r2SCAN+rVV10 predicts that trigonal CaAlSiH [P3m1] has an atomic volume of 17.3 Å3/atom.